orthorhombic ordered In0.5Al0.5P0.5Sb0.5 (Pmm2, No. 25), on the lattice of InGaPSb; PBE (remark: without LO-TO splitting); highest Γ-point phonon frequency 343 cm-1
HgNiCl4, two-dimensional structure; r2SCAN+rVV10; max. atomic spin moment m_s 1.611 μ_B
rhombohedral ordered ScIn1.5Ga1.5O6 (R3, No. 146); MACE-MPA-0 (machine-learned potential); ΔE_f -2.27 eV/atom
rhombohedral BiAlO3 (R3c, No. 161), -3% biaxial strain in the (0001) plane, other dimensions held; PBEsol (remark: doubtful); E_strained − E_unstrained 29.32 meV per atom
orthorhombic MgSnO2 (Imma, No. 74), -3.6% uniaxial strain along [010]; r2SCAN+D3(BJ); E_strained − E_unstrained 15.31 meV per atom; uniaxial stress σ (positive in tension) -8.341 GPa
tetragonal RuFe2Pd (P4/mmm, No. 123), +1.5% biaxial strain in the (100) plane; PBEsol (remark: not the ground state); density of states within about 0.2 eV of the Fermi energy 1.557 states/eV per atom; electron spin polarization in an energy window around E_F -27.15 %; max. atomic spin moment m_s 2.797 μ_B; E_strained − E_unstrained 1.162 meV per atom; average in-plane stress (tensile positive) 1.123 GPa
Pd3Co3GeSi2 (P-6), no spin; r2SCAN (remark: doubtful); density of states within about 0.4 eV of the Fermi energy 0.914 states/eV per atom
hexagonal Cu6ZnGe (P-6m2, No. 187), -1.6% biaxial strain in the (0001) plane; LDA; theoretical bandgap 0.00 eV
monoclinic RhAgCu4 (Cm, No. 8); PET-OMat-S (machine-learned potential); mean atomic volume 13.3 Å³ per atom
orthorhombic Y2PF3 (Cmmm, No. 65), at 6 GPa; HSE06@PBE; theoretical direct gap E_g,dir 1.873 eV
matlockite-type CaFI (P4/nmm); PBEsol; G_VRH 15.04 GPa; E_VRH 36.44 GPa; C11 79.59 GPa; C12 12.15 GPa; C13 9.27 GPa
trigonal ordered Si0.5Ge0.5 (P-3m1, No. 164), on the lattice of SiSn; GFN1-xTB (tight binding); compression modulus 44 GPa